First-principles data

1. CaMg3CuSe5 (calcium magnesium copper selenide) (Imm2): DFT (r2SCAN) (remark: doubtful: the cell and its end members may not have kept one structure) energy of mixing from Mg4CuSe5 and Ca4CuSe5 in the Immm structure 19.67 meV/atom